Calculations on cubic Ta₄Si₃C [Pm3̄m] with MACE-MPA-0 (machine-learned potential) yield a V/N of 14.8 Å3/atom.